1. OsAcRb2O6 (Fm-3m): r²SCAN density of states within about 0.2 eV of the Fermi energy 0.510 states/eV per atom
2. Sc5SeS5 (C2/m), (100) surface, 5.5 Å thick film: PBEsol density of states within about 0.2 eV of the Fermi energy 0.360 states/eV per atom
3. Ga3PtRu2 (Cmmm), (100) surface, 8.4 Å thick film: PBEsol density of states within about 0.2 eV of the Fermi energy 0.645 states/eV per atom
4. NbWS3Se (P21/m), sheet, 1 layer: MS1 density of states within about 0.2 eV of the Fermi energy 0.400 states/eV per atom